Computed values

| Compound | Symmetry | Method | Remark | Formation energy referenced to the Pm phases of BaZnOSe and BaCdOSe [meV per atom] |
|---|---|---|---|---|
| Ba2ZnCdO2Se2 | Pm | HSE03 | doubtful: it includes the strain energy of another functional's geometry | 8.973 |
| Ba4Zn3CdO4Se4 | Pm | DFT-PBE | doubtful: the cell and its end members may not have kept one structure | 2.990 |
| monoclinic Cd3ZnBa4O4Se4 | Pm, No. 6 | MACE-MPA-0 (machine-learned potential) | doubtful: the cell and its end members may not have kept one structure | 0.978 |